Simulation summary

Task: estimate the RPBE on r²SCAN geometries result for one impact of a neutral 15 eV He atom on bare W(100) (incident along the normal, on a line that passes 0.77 Å from W at the top and 1.23 Å from W 1.5 Å below the top, slab at 0 K, at the moment of the greatest force on the projectile) (remark: not checked against measurements; one trajectory, not a mean).
Answer: potential energy (relative to the slab at rest and the projectile far away) 10.11 eV

Task: estimate the PBEsol on r²SCAN geometries result for one impact of a neutral 6.8 eV Xe atom on bare (111) face of Pt (θi = 45° from the normal, impact parameters b1 = 0.89 Å and b2 = 1.11 Å (both top-layer Pt), Ts = 0 K, at F_max on the projectile) (remark: not checked against measurements; one trajectory, not a mean).
Answer: potential energy (relative to the slab at rest and the projectile far away) 2.83 eV

Q: What does r2SCAN give for one impact of a neutral 25 eV Ar atom on initially bare Si(100), with buckled dimers (p(2×2)), after adding 13.5 F per nm² (incident along the normal, aimed at a point 0.1 Å from the highest Si atom, on a line that passes 1.30 Å from F 0.8 Å above the top and 1.50 Å from F 0.6 Å above the top, slab at 0 K, at the moment of the greatest force on the projectile) (remark: not checked against measurements; one trajectory, not a mean)?
A: The potential energy (relative to the slab at rest and the projectile far away) is 12.99 eV.